DD-RSH-CAM predicts that W_In in Al3InAs4 (P-43m) (atomically ordered alloy) (remark: spin-orbit coupling matters here, and is left out; less sure for a partly filled d or f shell) has a (+/0) defect level above the top of the valence band of 1.27 eV, a (+/0) defect level below the bottom of the conduction band of 0.98 eV, a (0/−) defect level above the top of the valence band of 1.78 eV and a (0/−) defect level below the bottom of the conduction band of 0.48 eV.
transition-state theory with Eckart tunneling on ωB97M-V//ωB97X-D3(BJ) predicts that the exchange reaction SiH3I(g) + AlH3(g) → SiH4(g) + AlH2I(g) (remark: not checked against measurements) has a log₁₀ of the second-order rate constant (cm³ molecule⁻¹ s⁻¹) in the infinite-pressure limit at 100 °C of -14.4, a log₁₀ of the second-order rate constant (cm³ molecule⁻¹ s⁻¹) in the infinite-pressure limit at 200 °C of -14.0, a log₁₀ of the second-order rate constant (cm³ molecule⁻¹ s⁻¹) in the infinite-pressure limit at 300 °C of -13.7 and a log₁₀ of the second-order rate constant (cm³ molecule⁻¹ s⁻¹) in the infinite-pressure limit at 400 °C of -13.5.
rev-vdW-DF2 predicts that bond cleavage in CH3OH* to yield CH3O* and H* on Mo(321) with an acetylacetonate adlayer of 1.8 ligands nm⁻² (1.67 nm² cell, acac: acetylacetonate) (remark: this method missed its lab check on clean surfaces' barriers; the layer has a lower arrangement that the search missed; any barrier to entering the layer is left out) has a transition-state energy relative to the gas-phase reactant of -0.75 eV.
r2SCAN+rVV10 gives Al/Ta co-substituted Pca2₁ ZrO2 (Al on 6.25% of cation sites, Ta on 6.25% of cation sites) (biaxially strained (0%) (001) film, single Zr28Al2Ta2O64 SQS, coherent polarization reversal through the tetragonal structure) (remark: this method missed its lab check; real films switch at far lower fields) an intrinsic coercive field from the maximum slope of the switching path, forward of 7.4 MV/cm and an E_c (intrinsic, max. path slope, backward) of 8.4 MV/cm.
r²SCAN gives an O atom (bonded to 1 In and 2 Ga; 2.93 Å from the defect) at an O vacancy with one H 3.4 Å away (charge +1; as H on metal; the missing O was bonded to 1 In and 3 Ga; the metals nearest to the vacant site are Ga at 1.8 Å, Ga at 2.0 Å, Ga at 2.2 Å, In at 2.7 Å and Ga at 3.3 Å) in amorphous indium-gallium oxide (1:2 In:Ga) (remark: such values missed their lab check; a learned potential made the glass) a ¹⁷O NMR quadrupolar coupling parameter C_Q of 4.44 MHz and a quadrupolar asymmetry of 0.29.
rev-vdW-DF2 predicts that the band of the O-H stretch of hydrogen-bonded OH bonded to In and Zr (one mode per cell) at the reacting site after the step O-ZrCl3* + H2O → O-ZrCl2(OH)* + HCl (earlier: ZrCl4 binds at O-H and loses Cl as HCl) on a-InGaZnO4 surface at a coverage of 6.9 OH/nm² (in-plane cell area of 1.2 nm²) (remark: one small patch, and a learned potential made the glass; other bonds also changed, which the equation doesn't show; the product may have lower forms) has an average length of the stretching bonds of 1.011 angstrom.
r2SCAN with HSE06 band edges predicts that Cr_Al in yttrium aluminum garnet (Al5Y3O12) (at the 16a Wyckoff position, CN = 6 (O), d_avg = 1.92 Å, Δμ_i = 0 for all exchanged species, referenced to the pure elements) (remark: not checked against measurements) has a formation energy with the Fermi level at midgap of 2.20 eV and a q minimizing the formation energy E_f(q) at E_F = E_g/2 above the VBM of 0.00 e.
r²SCAN predicts that a knocked-on oxygen atom in HfO2 (baddeleyite, monoclinic, a < b < c, β = 99°, PKA with 4 Hf nearest bonded neighbours, 192 atoms, 0 K, PKA [1 0.58 -0.25], angle to a bonded-neighbour direction 31°, impact parameter 1.0 Å relative to the O atom 2.8 Å ahead, E_R = 35.7 eV, single trajectory) (remark: not checked against measurements) has a stored energy E_stored of the displacement damage after structural relaxation of 5.34 eV.
optB86b-vdW on r2SCAN geometries gives rhenium diffusing by the vacancy mechanism in TaN (P-62m) (substituting for Ta, as a complex with a vacant Ta site) (remark: not checked against measurements; may not be converged with the cell's size) a solute–vacancy binding energy (positive = attractive) of 0.66 eV.
RPBE//rev-vdW-DF2 predicts that CH3CH2OH* → CH3CHOH* + H* on Cp-precovered Ir(111) (1.9 Cp/nm²) (in-plane cell area 1.61 nm²) (remark: the layer has a lower arrangement that the search missed; it binds differently on the clean surface; the clean surface's cell may differ in width) has a transition-state energy relative to that on the clean surface, both referenced to the gas phase of 0.29 eV.
optB88-vdW//rev-vdW-DF2 predicts that the elementary step SiH2I2(ads) → SiH2I(ads) + I(ads) on NiSi(111) terminated by both Ni and Si, at a 1-dimethylamino-2-propoxide precoverage of 1.9 nm⁻² (1.54 nm² cell, dmap: 1-dimethylamino-2-propoxide) (remark: not checked against measurements; the layer has a lower arrangement that the search missed) has a reaction energy with each species adsorbed separately of -1.55 eV.
optB86b-vdW on r2SCAN geometries gives lithium diffusing by the vacancy mechanism in Al3Ru2 (I4/mmm) (substituting for Ru, as a complex with a vacant Ru site) (remark: not checked against measurements) a solute–vacancy binding energy (positive = attractive) of 0.39 eV.
LC-ωPBE-D3(BJ)/SMD//B3LYP-D4 predicts that the solution-phase (aqueous) cleavage of Si-O in Si(OH)3-OH by the OH⁻ ion (4 extra explicit H2O, [etchant] = 1 M, associative pathway) (remark: this method missed its lab check) has a G(reactant complex) − G(separated reactants) at 25 °C of -4.0 kJ mol⁻¹, a ΔG_TS1 relative to the sum of the isolated reactants (Si–O bond making, T = 25 °C) of 45.7 kJ mol⁻¹, a G_rel of the intermediate (adduct, 25 °C, separated reactants as reference) of 15.8 kJ mol⁻¹, a Gibbs free energy change ΔG on going from the separated reactants to the second TS (Si–O scission) at 25 °C of 43.4 kJ mol⁻¹ and a relative free energy of the product complex (PC) at 25 °C, with the sum of the isolated reactants set to zero of -4.8 kJ mol⁻¹.
HISS predicts that S on As's site next to interstitial H in zinc-blende GaAs (F-43m) (net spin 0 μB at charge +2 and 1 μB at charge +1, in a metastable form at charge +2) (remark: one charge is never the lowest (negative U); the pair isn't bound at some charges; such barriers missed their lab check, and real ones can be far lower) has a height of the crossing point above the initial-state minimum in the configuration coordinate diagram, hole capture at q = +1 of 0.02 eV and a Marcus activation energy for hole capture by the defect in charge state +1 of 0.00 eV.
HSE06 on r2SCAN geometries predicts that a Zn atom (bonded to 4 O; 3.07 Å from the defect) at an O vacancy with one H 2.2 Å away (charge -1; as H on metal; the missing O was bonded to 2 Ga and 1 Zn; the metals nearest to the vacant site are Ga at 1.6 Å, Zn at 1.7 Å, Ga at 2.7 Å, Zn at 3.1 Å and Zn at 3.2 Å) in amorphous multicomponent oxide with In, Ga and Zn cations in a mole ratio of 1:1:2 (remark: such values missed their lab check; a learned potential made the glass; metals trap two of the electrons, and in HSE06 such forms are almost never as stable as charge +1; includes a lasting rearrangement of the glass) has a QCC C_Q for Zn-67 of -21.8 MHz.
HSE predicts that the (S_Ge–Vac_Ge) defect complex in Ge (at the measured lattice, charge +1, spin 1/2, about Cs symmetry, nucleus: Ge with 3 Ge at 2.46 to 2.48 Å, with the most spin) (remark: probably depends on the cell's size; sensitive to the k-mesh; rough, as it's sensitive to the k-mesh; the isotropic part lacks core polarization) has a ⁷³Ge Fermi contact hyperfine interaction of -177 MHz and a b(⁷³Ge) (hyperfine tensor with A∥ = a + 2b) of -15.3 MHz.
harmonic transition-state theory on optB88-vdW//rev-vdW-DF2 predicts that (CH3)2NNH2* → N(CH3)2* + NH2* on PF3/Ru(0001) (PF3 precoverage = 2.9 nm⁻²) (in-plane cell area 1.02 nm²) (remark: the same calculation in rev-vdW-DF2 missed its lab check on clean surfaces' barriers; may be too fast, as any rise to the separated fragments isn't counted) has a log10 of the forward rate coefficient in s⁻¹ at 200 °C of 9.7, a log10 of the forward rate coefficient in s⁻¹ at 300 °C of 10.3 and a log10 of the forward rate coefficient in s⁻¹ at 400 °C of 10.8.
r2SCAN+rVV10 gives the reaction Si-CH3 + HBr → Si-Br + CH4 of one molecule with one Si-CH3 bond in porous organosilicate glass (SiCOH) with two methyl groups to three Si (modelled as Si27C18O45H54) (at one 1.84 Å bond picked as typical, with the attacked Si bonded to 3 O and 1 C, and the leaving C to 3 H and 1 Si at angles of 110°, 111° and 112° to the bond) (remark: not checked against measurements; the glass is a bond-switching model) an energy of the molecular precursor state relative to the gas-phase molecule plus the empty glass of -0.39 eV.
r²SCAN gives an O atom (bonded to 3 In and 1 Zn at 2.03 to 2.35 Å) in amorphous multicomponent oxide with In, Ga and Zn cations in a mole ratio of 10:1:1 (quenched, defect-free, sample ID 6) (remark: such values missed their lab check; a learned potential made the glass) a ¹⁷O NMR quadrupolar coupling parameter C_Q of 1.48 MHz and a quadrupolar asymmetry of 0.86.
rev-vdW-DF2 gives the band of the O-H stretch of weakly hydrogen-bonded OH bonded to Si (one mode per cell) at the reacting site before the step O-SiMe3* + SiH(NMe2)3 → O-SiH(NMe2)2* + SiMe3(NMe2) (earlier: SiMe3(NMe2) binds at O-H and loses NMe2 as HNMe2) on Q³ α-cristobalite SiO2(101) surface (4.9 SiOH nm⁻²) (in-plane cell area of 1.6 nm²) an average length of the stretching bonds of 0.981 angstrom.
harmonic transition-state theory on RPBE//rev-vdW-DF2 predicts that the surface reaction H2O* → OH* + H* on CsCl-type RuSi (110), Ru/Si-terminated, carrying 13.4 O per nm² beforehand (in-plane cell area 0.97 nm²) (remark: the layer has a lower arrangement that the search missed; the surface itself rearranges; the layer rearranges into a higher form than its reference, and a lower one may exist; may include a further rebuilding of the surface; any barrier to entering the layer is left out) has a log10 of the probability of reaction per impinging gas molecule at 300 °C, provided the layer does not block it of -9.8.
ωB97M-V/SMD//B3LYP-D4 predicts that the second transition state for Ge–Si bond cleavage in the SiGe cluster model GeH(OH)2-SiH3 by HF and H3O⁺ in aqueous solution (3 further explicit waters, etchant at 1 mol/L, its parts already together, associative path; at this point: Ge-Si breaks and 4 H transfers) has a WBI of the Ge–Si bond to the leaving group of 0.20, a central Ge atomic charge (IAO) of 1.49 e and a charge of the departing Si atom in the intrinsic atomic orbital basis of -0.14 e.
r2SCAN-D4/SMD//B3LYP-D4 gives breaking of the Hf-O bond of Hf(OSiH3)2(OH)-OSiH3 by water in aqueous solution (a model cluster for hafnium silicate) (hydrolysis in pure water, 3 additional explicit water molecules) (remark: this method missed its lab check; the change with temperature is unreliable; the metal has fewer neighbors than in many solids, so may react far more easily than its film; the metal may hold too few waters; ωB97M-V's barriers on metals are below measured ones; forms with a further bridge, which can be much lower, were left out) a log10 of the pseudo-first-order Eyring rate constant per bond in s⁻¹ at 80 °C in pure water of 4.5 and a log10 of the pseudo-first-order Eyring rate constant per bond in s⁻¹ at 160 °C in pure water of 5.9.
r²SCAN gives a Zn atom (bonded to 5 O; 3.20 Å from the defect) at interstitial H (charge -1; as a hydroxyl; nearest metals In at 2.5 Å, Zn at 2.5 Å, In at 2.6 Å, In at 2.7 Å and In at 3.0 Å) in amorphous indium-zinc oxide (2:1 In:Zn) (remark: such values missed their lab check; a learned potential made the glass; it may ionize in a larger cell; metals trap two of the electrons, and in HSE06 such forms are almost never as stable as charge +1) a QCC C_Q for Zn-67 of -21.1 MHz and a quadrupolar asymmetry of 0.77.